According to r²SCAN, grain boundary diffusion of O in bcc Ta along the Σ3(112)[1-10] symmetric tilt boundary (remark: this method missed its lab check) has a segregation energy from its most stable site in bulk Ta (negative if bound) of -0.32 eV.